Calculated properties

LaSiO (C2/m) by r2SCAN -> formation enthalpy -2.29 eV per atom
CaNiO3 (P63mc) by HSE06 -> calculated direct band gap 3.330 eV, directionally averaged hole effective mass (harmonic mean) 1.718 m₀
pentaerythritol (C5H12O4) by rVV10 -> electron effective mass 0.84 m₀
TaMnC (P-62m) by LDA (remark: doubtful: it includes the strain energy of another functional's geometry) -> formation enthalpy -0.35 eV per atom